First-principles data

## La2Ir2Ag (Immm, no. 71)
r2SCAN results
La 5d partial density of states at the Fermi level per eV per La atom: 0.72
La 4f partial density of states at the Fermi level per eV per La atom: 0.058
Ir 5d partial density of states at the Fermi level per eV per Ir atom: 0.36
Ag 4d partial density of states at the Fermi level per eV per Ag atom: 0.076

## Ti2Co2Pt (Cmcm, no. 63)
r2SCAN results
shortest Ti–Co distance: 2.40 Å
shortest Ti–Pt distance: 2.71 Å

## Hf2ReRh (Fm-3m, no. 225)
r2SCAN results
interband contribution to ε2 at 0.5 eV: 77
interband contribution to ε2 at 0.75 eV: 55
interband contribution to ε2 at 1 eV: 36
interband contribution to ε2 at 1.25 eV: 32
interband contribution to ε2 at 1.5 eV: 36
interband contribution to ε2 at 2 eV: 24

## SrCa2Sn9 (P4/mmm, no. 123)
r2SCAN results
shortest Ca–Sn distance: 3.34 Å
shortest Sn–Sn distance: 3.34 Å
shortest Sr–Sn distance: 3.38 Å